| Formula | System | Method | Remark | Calculated average energy of the spin-majority In s gap state, referenced to the valence-band maximum [eV] | Calculated E<sub>min</sub> − E<sub>VBM</sub> of the majority-spin In s in-gap band [eV] | Calculated maximum energy of the majority-spin In s-derived gap states above the VBM [eV] | Filling fraction of the majority-spin In s state in the bandgap [%] | In character of the majority-spin In s level in the band gap [%] |
|---|---|---|---|---|---|---|---|---|
| ZnS in the cubic F-43m structure with 6.25% of the Zn atoms replaced by In (1.6×10²¹ cm⁻³) | periodic neutral impurities, r2SCAN lattice of the undoped host, spin-orbit coupling neglected | LAK on r2SCAN geometries | not checked against measurements | 2.68 | 2.47 | 2.72 | 100 | 43 |